r²SCAN with HSE06 band edges run on zirconia (space group #29), Si(Zr) (remark: further charges may be stable) finished: transition level above valence band (+4/+3) = 0.72 eV
r²SCAN+rVV10 run on I4/mmm Sr4As2O(001) on P3121 GeO2(10-11) finished: work of separation = 1.32 J/m², interface dipole = -1.40 eV
r2SCAN run on Na4LiNp3N8 (space group #166) finished: energy above hull = 78 meV/atom
r²SCAN+SOC run on SrMnPoO6 (space group #149) finished: orbital moments (spins along c, Mn) = -0.017 μB, orbital moments (spins along [120], Mn) = -0.018 μB
r2SCAN run on LiCo6Ge6 (space group #191) finished: states at the Fermi level per eV per atom of its element (Co 3d) = 0.55, states at the Fermi level per eV per atom of its element (Ge 4s) = 0.019, states at the Fermi level per eV per atom of its element (Ge 4p) = 0.17
r2SCAN run on Cu2HgGeSe2S2 (space group #5) finished: rms displacement at 298 K (Cu, a) = 0.134 Å, rms displacement at 298 K (Cu, b) = 0.131 Å, rms displacement at 298 K (Cu, c) = 0.132 Å, rms displacement at 298 K (Hg, a) = 0.147 Å, rms displacement at 298 K (Hg, b) = 0.143 Å, rms displacement at 298 K (Hg, c) = 0.143 Å
r2SCAN run on Y3Pt2AuIn3 (space group #189) finished: field gradient Vzz (Pt) = 42.8 ×10²¹ V/m², field gradient's asymmetry (Pt) = 0.00, field gradient Vzz (Au) = 15.2 ×10²¹ V/m², field gradient's asymmetry (Au) = 0.00
r2SCAN run on PtAu2 (space group I4/mmm), 197Au Mössbauer spectrum finished: quadrupole splitting (Au) = -0.16 mm/s, field gradient Vzz (Au) = -1.47 ×10²¹ V/m², field gradient's asymmetry (Au) = 0.00
r²SCAN+SOC run on Sb2Se2S (space group #166) (remark: The undoped crystal's own electrons and holes change the coefficient by 10 μV/K or more up to 10¹⁸ per cm³ at 300 K, up to 10¹⁹ at 600 K and up to 10²⁰ at 900 K, and the second set's often at heavier doping and lower temperature too. Those values hang on the gap, and on giving electrons and holes the same relaxation time. r2SCAN usually makes a gap too narrow. HSE06 gives these bands a gap of 0.18 eV) finished: undoped Seebeck coefficient (600 K) = 3 μV/K
r²SCAN+rVV10 run on Bi2Se3 on WS2 finished: interface dipole = 0.033 eV
r2SCAN run on CuAuSb2 (space group #38) finished: quadrupole coupling size (Au) = 209 MHz, highest NQR line (Au) = 104 MHz
r²SCAN+rVV10 run on Pt(111)/LiGaO2(100) interface (remark: this method failed a lab check: a work of adhesion's change between two substrates) finished: work of separation = 1.20 J/m², work of adhesion (at most twice the metal's surface energy) = 1.20 J/m², contact angle = 116 degrees
r²SCAN+SOC run on tungsten sulfoselenide (space group #164), mobile electrons (remark: The undoped crystal's own electrons and holes change the coefficient by 10 μV/K or more up to 10¹⁹ per cm³ at 900 K, and the second set's often at heavier doping and lower temperature too. Those values hang on the gap, and on giving electrons and holes the same relaxation time. r2SCAN usually makes a gap too narrow. HSE06 gives these bands a gap of 0.96 eV) finished: highest power factor over relaxation time (300 K) = 8.5 ×10¹⁰ W/(m K² s), highest power factor over relaxation time (600 K) = 19 ×10¹⁰ W/(m K² s), highest power factor over relaxation time (900 K) = 33 ×10¹⁰ W/(m K² s)
r2SCAN run on K2LiVO4 (space group C2/m), at 300 K finished: four phonon percent of heat carrying phonons scattering = 25, tunnelling percent of conductivity = 29
r2SCAN run on Mg3AuBi (space group P21/m) finished: field gradient Vzz (Au) = 25.1 ×10²¹ V/m², field gradient's asymmetry (Au) = 0.07, quadrupole coupling size (Au) = 331 MHz, highest NQR line (Au) = 166 MHz
r²SCAN+SOC run on Ti5Co3 (space group #193) finished: magnetic anisotropy constant = 0.059 MJ/m³, magnetic anisotropy energy = 0.0051 meV per magnetic atom, spin magnetisation = 0.08 T
r²SCAN+rVV10 run on β-K2Hg3Ge2S8 finished: rms displacement at 298 K (Ge, a) = 0.110 Å, rms displacement at 298 K (Ge, b) = 0.120 Å, rms displacement at 298 K (Ge, c) = 0.105 Å, rms displacement at 298 K (S, a) = 0.125 Å, rms displacement at 298 K (S, b) = 0.149 Å, rms displacement at 298 K (S, c) = 0.122 Å
r2SCAN run on Ti8IrSn2 (space group #71) finished: field gradient Vzz (Ir) = 26.3 ×10²¹ V/m², field gradient's asymmetry (Ir) = 0.11, quadrupole coupling size (Ir) = 519 MHz, highest NQR line (Ir) = 260 MHz
r2SCAN run on Ag6AuZn (space group #38) finished: field gradient Vzz (Au) = 2.99 ×10²¹ V/m², field gradient's asymmetry (Au) = 0.01, quadrupole coupling size (Au) = 39.5 MHz, highest NQR line (Au) = 19.8 MHz
r²SCAN+SOC run on YFe2B2C (space group I4/mmm) finished: orbital moments (spins along c, Fe) = 0.041 μB, orbital moments (spins along a, Fe) = 0.060 μB
r2SCAN run on CaIrP (space group #198), 193Ir Mössbauer spectroscopy finished: quadrupole splitting (Ir) = 4.55 mm/s, field gradient Vzz (Ir) = 29.5 ×10²¹ V/m², field gradient's asymmetry (Ir) = 0.00
HSE06+SOC run on VFe4AlSi2 (space group #166) finished: undoped conductivity over relaxation time (a, 900 K) = 0.0049 ×10¹⁸ per Ω m s, undoped conductivity over relaxation time (c, 900 K) = 0.00074 ×10¹⁸ per Ω m s
HSE06+SOC run on LiSrBi (space group #62) finished: undoped Seebeck coefficient with scattering by density of states (300 K) = 743 μV/K, undoped Seebeck coefficient with scattering by density of states (600 K) = 378 μV/K, undoped Seebeck coefficient with scattering by density of states (900 K) = 264 μV/K
r2SCAN run on Ba3Ir(CN)3 (space group #176), at a temperature of 300 K finished: frequency below which heat is carried in 100 nm grains (50%) = 49 cm-1
r2SCAN run on RbMgZnF6 (space group #74) finished: spin wave stiffness = 402 meV Å², exchange stiffness = 1.2 pJ/m
HSE06+SOC run on Sr2Cu2ZnO2Se2 (space group #139) finished: undoped Seebeck coefficient (900 K) = -730 μV/K
r²SCAN with HSE06 band edges run on β-calcium nitride, O(N), defect formation energy minimized over growth conditions (remark: further charges may be stable) finished: formation energy with Fermi level in mid gap = 0.01 eV
r2SCAN run on CrTiV2O6 (space group #146) finished: slowest magnon speed = 17 km/s
r²SCAN+rVV10 with HSE06 band edges run on Cu(111)/α-silicon nitride-structured Si3N4(10−10) interface finished: electron barrier = 4.23 eV
r²SCAN+rVV10 run on GaAsSeS3 (space group #1) finished: rms displacement at 298 K (Se, a) = 0.102 Å, rms displacement at 298 K (Se, b) = 0.127 Å, rms displacement at 298 K (Se, c) = 0.140 Å, rms displacement at 298 K (S, a) = 0.118 Å, rms displacement at 298 K (S, b) = 0.115 Å, rms displacement at 298 K (S, c) = 0.116 Å
r2SCAN run on Ga2Se2S (space group #9) finished: rms displacement along one axis at 0 K (Se) = 0.043 Å, rms displacement along one axis at 0 K (S) = 0.059 Å
r2SCAN run on LaMg2AuGa (space group I4mm) finished: field gradient Vzz (Au) = -10.1 ×10²¹ V/m², field gradient's asymmetry (Au) = 0.00, quadrupole coupling size (Au) = 134 MHz, highest NQR line (Au) = 67.1 MHz